Calculated properties

At the DFT-r2SCAN level, SrZrPt2 in P4/mmm shows a N(E) within ~0.2 eV of EF of 0.523 states/eV per atom and an average electron speed at the Fermi level of 4.996 10⁵ m/s. According to DFT-HSE06, Mn10FeOs in P1 (remark: doubtful: the cells may differ in a second way, such as a distortion that only some of them made, so their differences needn't come from the stated change) has an energy of mixing ΔE_mix (reference states: Mn5Fe and Mn5Os, both in space group Cm) of 19.52 meV per atom. According to PBEsol+D3(BJ), the (110) surface of Rb2HgO2 in I4/mmm (11.6 Å film) has an electron affinity χ of 1.8 eV. According to DFT-r2SCAN, a neutral H vacancy in H4MnO2Cl2 in C2/m (36-atom cell) (remark: not the ground state; doubtful: two programs disagree under PBEsol) has a maximum spin magnetic moment on a single atom of 4.557 μ_B. According to DFT-r2SCAN, Mo2Ir3Pt3 in Pm has a calculated density of 18.91 g/cm3, a ⟨dNN⟩ of 2.716 Å, a cell parameter a of 5.513 Å, a unit-cell parameter b of 4.481 Å, a cell parameter along the c axis of 5.533 Å and an angle between the a and c axes of the conventional cell of 119.6 deg. At the DD-RSH-CAM level, Rb3NbSe3Te in R3m shows a calculated widest DOS gap near the Fermi level EF of 3.404 eV and a calculated energy of the lowest unoccupied state relative to the highest occupied state of 3.404 eV. At the DFT-PBEsol level, a (010) film of Sr2FeTaO6 (about 11 Å thick, with S for the outermost O) (remark: doubtful) shows a magnetic moment per atom of 0.4 μB/atom. According to DFT (LDA), Pd incorporated on the Ni sublattice in ZrNi2Sb in P63/mmc (on 1 of 16 sublattice sites) has a N(E) within ~0.4 eV of EF of 0.618 states/eV per atom.